Simulation summary

HSE06 run on 4H-SiC [P63mc, No. 186], complex of a Mg-on-Si substitution and a P-on-C substitution (MgSi–PC), 4H polytype, charge +2, spin 3/2, on the quasi-cubic site of C and the quasi-cubic site of Si, about C3v symmetry, nucleus: C with 4 Si at 1.87 to 1.90 Å, 2.85 Å from the atom with the most spin, mean of 6 alike finished: ¹³C isotropic hyperfine parameter a_iso = 4.12 MHz, ¹³C anisotropic hyperfine parameter b (A∥ = a + 2b) = 2.36 MHz, net unpaired spin inside the atomic Voronoi polyhedron = 0.063 electrons, Ns↑ − Ns↓ in the atom's PAW sphere = 0.003 electrons, net p-electron spin within the atom's projector augmented-wave sphere = 0.038 electrons
PBEsol on HSE06 geometries run on cubic diamond (C), Hg on a lattice site (HgC), charge -1, spin 1/2, about C3v symmetry, nucleus: C with 4 C at 1.49 to 1.57 Å, 1.49 Å from the atom with the most spin, mean of 3 alike (remark: a mean over unlike nuclei or directions) finished: ¹³C isotropic hyperfine parameter a_iso = -12.9 MHz, ¹³C anisotropic hyperfine parameter b (A∥ = a + 2b) = -0.97 MHz, net unpaired spin inside the atomic Voronoi polyhedron = 0.004 electrons
HSE06 run on h-BN [P63/mmc], C on B's site next to a vacancy of B, at the measured lattice, charge -1, spin 1/2, about Cs symmetry, nucleus: C with 3 N at 1.27 to 1.42 Å, part of the defect, 3.0 Å from the atom with the most spin finished: ¹³C isotropic hyperfine parameter a_iso = -0.66 MHz, ¹³C anisotropic hyperfine parameter b (A∥ = a + 2b) = 0.53 MHz, net unpaired spin inside the atomic Voronoi polyhedron = -0.001 electrons